First-principles data

PdSn2 (Fm-3m), +3% uniaxial strain along [001], other dimensions held by r2SCAN meta-GGA → mean distance to the closest neighbouring atom 2.834 Å, shortest Sn nearest-neighbour distance 2.834 Å, longest Sn bond length in the first coordination shell 2.834 Å
Ba2MnO2Cl2 (I4/mmm), on the lattice of Sr2MnO2Cl2 by r2SCAN+rVV10 → mean distance to the closest neighbouring atom 2.435 Å, mean Ba-site bond distance (CN = 4) 2.684 Å
trigonal As2 S1 Sc3 (P3̄m1), +3.6% biaxial strain parallel to (0001), zero out-of-plane strain by r2SCAN meta-GGA → mean distance to the closest neighbouring atom 2.746 Å, shortest S nearest-neighbour distance 2.772 Å, longest S bond length in the first coordination shell 2.772 Å
LaScCu2O2Te2 (P4mm), on the lattice of LaYCu2O2Te2 by HSE06 hybrid DFT → mean distance to the closest neighbouring atom 2.449 Å, mean Sc-site bond distance (CN = 4) 2.176 Å